Computed values

Q: What does BLYP give for PtRhIn4 in Pmmn (2 + 2 superlattice) (remark: doubtful: the k-mesh, or the interpolation on it, may be too coarse)?
A: The average DOS within approximately ±0.4 eV of the Fermi level is 0.437 states/eV per atom.

Task: estimate the r2SCAN+D4 result for Cs2AuCuTeSe in Cm (1 + 1 superlattice).
Answer: cell volume per atom 40.3 Å3/atom

Q: What does PET-MAD-S 1.6 (machine-learned potential) give for Al2Zn2Y in P4/nmm, no. 129?
A: The formation energy per atom is -0.44 eV atom⁻¹.

Q: What does r2SCAN give for Ir4CoPtNi2 in P-4m2 (1 + 1 superlattice)?
A: The theoretical electronic band gap is 0.00 eV.

Q: What does HSE12s give for a sheet of SrH2S2 (two layers, turned 180°, H over S)?
A: The EA is 1.14 eV.

Q: What does PBEsol give for AlTa3 in Cmcm, no. 63?
A: The optical reflectivity at a wavelength of 589 nm is 53.93 %, the n(589 nm) is 3.430 and the n(193 nm) is 1.583.

Q: What does PBEsol give for MgCaSrBa in P4mm, no. 99 (1/1 SL)?
A: The ρ is 2.821 g/cm^3, the average nearest-neighbor distance ⟨dNN⟩ is 3.701 Å, the cell parameter a is 4.149 Å, the cell length c is 9.895 Å, the mean interatomic distance between calcium and its 13 nearest neighbouring atoms is 4.150 Å and the mean interatomic distance between strontium and its 13 nearest neighbouring atoms is 3.930 Å.

Q: What does HSE06+D3(BJ) give for ZrTiTe4 in P2/m?
A: The average DOS within approximately ±0.4 eV of the Fermi level is 0.251 states/eV per atom.

Task: estimate the AM05 result for AlB2-type MgB2 in P6/mmm.
Answer: average DOS within approximately ±0.4 eV of the Fermi level 0.230 states/eV per atom

Task: estimate the BEEF-vdW result for CuCaBaLiO4 in Pmm2, no. 25 (2/2 SL).
Answer: electron band mass 1.33 mₑ

Q: What does PBEsol give for FePtCo2Mn4Pd4 in P1 (2 + 2 superlattice) (remark: not the ground state)?
A: The magnetic moment is 1.86 μB per atom.

Q: What does PET-OMAD-S (machine-learned potential) give for Ta5Nb5Ru2 in P2/c (2 + 2 superlattice)?
A: The isotropic shear modulus μ (Hill approximation) is 59.44 GPa, the Young's modulus (Voigt–Reuss–Hill average) is 161.3 GPa, the isotropic Poisson ratio (VRH) is 0.357, the polycrystalline P-wave velocity is 4.552 km/s, the aggregate shear-wave velocity VS is 2.146 km/s and the elastic Debye temperature θD is 280.5 K.

Q: What does vdW-DF3-opt1 give for TiTa in P-3m1, no. 164 (2/2 SL)?
A: The cell volume per atom is 17.5 Å3/atom.

Task: estimate the r2SCAN result for CoFe3Mo in Cm, no. 8 (remark: doubtful).
Answer: average DOS within approximately ±0.4 eV of the Fermi level 0.573 states/eV per atom, near-EF spin polarization -9.35 % and max. atomic spin moment ms 2.728 μB

Task: estimate the PBEsol result for Pb2CaTe3 in Immm, no. 71.
Answer: electron band mass 0.15 mₑ

Task: estimate the r2SCAN+rVV10 result for NbTaN2 in Pmma, no. 51 (1/1 SL) (remark: doubtful: it includes the strain energy of another functional's geometry).
Answer: formation energy per atom -1.39 eV atom⁻¹